Simulation summary

formula & case & functional & remark & quadrupole coupling C_Q of ¹⁷O [MHz] \\
\hline
amorphous InGaZnO$_4$ with a low mass density of 4.75 g cm⁻³ & O atom (bonded to 2 In, 1 Ga and 1 Zn at 2.08 to 2.12 Å), defect-free, quenched sample 6 & HSE06 on r2SCAN geometries & such values missed their lab check; a learned potential made the glass & 3.08 \\